DFT results

* TiTaIrRu5 (Pmm2), on the lattice of TiTaIrCo5: PBEsol DOS near E$_F$ (about ±0.2 eV) 0.903 states/eV per atom, polycrystalline shear modulus in the Voigt-Reuss-Hill approximation 238.9 GPa, Young's modulus (Voigt–Reuss–Hill average) 634.0 GPa, Poisson's ratio (Hill) 0.327, longitudinal sound speed in the polycrystalline material 7.565 km s⁻¹, transverse sound velocity v$_t$ of the polycrystalline aggregate 3.835 km s⁻¹
* InRuS$_4$ (P2$_1$/c): SOGGA DOS near E$_F$ (about ±0.4 eV) 0.471 states/eV per atom